formula  symmetry  functional  result
orthorhombic cadmium silicon phosphide (CdSiP₂)  Pna2₁, #33  the study of doping limits (r²SCAN, against HSE06's band edges)  Fermi-level limit for hole doping, measured upward from the top of the valence band -0.05 eV; n-type pinning energy below the CBM 0.23 eV; larger of the doping-limit offsets E_C − E_lim(n) and E_lim(p) − E_V 0.23 eV
tetragonal La₄O₅Te  I-4, #82  the study of doping limits (r²SCAN, against HSE06's band edges)  Fermi-level limit for hole doping, measured upward from the top of the valence band 0.17 eV
trigonal Pm₄O₅Se  P-3m1, #164  the study of doping limits (r²SCAN, against HSE06's band edges)  Fermi-level limit for hole doping, measured upward from the top of the valence band -0.24 eV; n-type pinning energy below the CBM -0.42 eV
tetragonal Cs₈Mg₃₂Sb₃As₂₁  P4/mmm, #123  the study of doping limits (r²SCAN, against HSE06's band edges)  Fermi-level limit for hole doping, measured upward from the top of the valence band 0.07 eV; n-type pinning energy below the CBM -0.57 eV
cubic K₂Sn₂O₃  I2₁3, #199  the study of doping limits (r²SCAN+rVV10, against HSE06's band edges)  Fermi-level limit for hole doping, measured upward from the top of the valence band -1.19 eV; n-type pinning energy below the CBM 0.13 eV
monoclinic Ga₃AsS₃  Cm, #8  the study of doping limits (r²SCAN+rVV10, against HSE06's band edges)  Fermi-level limit for hole doping, measured upward from the top of the valence band 0.90 eV; n-type pinning energy below the CBM 0.34 eV; doping limit (lesser of n-type and p-type) 0.34 eV
Hf2(CN2)N2  P-3m1  the study of doping limits (r²SCAN, against HSE06's band edges)  Fermi-level limit for hole doping, measured upward from the top of the valence band 0.70 eV
Be2SnSiAs4  Pc  the study of doping limits (r²SCAN, against HSE06's band edges)  Fermi-level limit for hole doping, measured upward from the top of the valence band -0.57 eV; n-type pinning energy below the CBM -0.01 eV
hexagonal calcium selenide (CaSe)  P6₃/mmc, #194  the study of doping limits (r²SCAN, against HSE06's band edges)  Fermi-level limit for hole doping, measured upward from the top of the valence band -0.70 eV; n-type pinning energy below the CBM -0.47 eV; larger of the doping-limit offsets E_C − E_lim(n) and E_lim(p) − E_V -0.47 eV
triclinic HgCdP₈  P-1, #2  the study of doping limits (r²SCAN, against HSE06's band edges)  Fermi-level limit for hole doping, measured upward from the top of the valence band -0.43 eV; n-type pinning energy below the CBM 0.51 eV
orthorhombic aluminium tantalate (AlTaO₄)  Cmmm, #65  the study of doping limits (r²SCAN, against HSE06's band edges)  Fermi-level limit for hole doping, measured upward from the top of the valence band 1.72 eV; n-type pinning energy below the CBM -0.32 eV
orthorhombic LiSrSb  Pnma, #62  the study of doping limits (r²SCAN+rVV10, against HSE06's band edges)  Fermi-level limit for hole doping, measured upward from the top of the valence band -0.99 eV; n-type pinning energy below the CBM -0.41 eV
rhombohedral KScSeS  R3m, #160  the study of doping limits (r²SCAN+rVV10, against HSE06's band edges)  Fermi-level limit for hole doping, measured upward from the top of the valence band -0.41 eV; n-type pinning energy below the CBM -0.71 eV; larger of the doping-limit offsets E_C − E_lim(n) and E_lim(p) − E_V -0.41 eV
cubic Nd₂Pd₂O₇  Fd-3m, #227  the study of doping limits (r²SCAN, against HSE06's band edges)  Fermi-level limit for hole doping, measured upward from the top of the valence band 0.20 eV
tetragonal Li₂BaSnS₄  I-42m, #121  the study of doping limits (r²SCAN+rVV10, against HSE06's band edges)  Fermi-level limit for hole doping, measured upward from the top of the valence band 0.30 eV; n-type pinning energy below the CBM 0.87 eV
TiO2(B)  C2/m  the study of doping limits (r²SCAN, against HSE06's band edges)  Fermi-level limit for hole doping, measured upward from the top of the valence band 1.77 eV; n-type pinning energy below the CBM -0.59 eV